First-principles data

crystal	symmetry	case	theory	ionisation energy [eV]
(110) InGaAlP3 surface	Cmc21, no. 36	film 7.7 angstroms in thickness	r²SCAN+D3(BJ)	5.8
Rb2K2OBr2	I4/mmm	(100) surface, 10.3 Å film	r2SCAN	2.6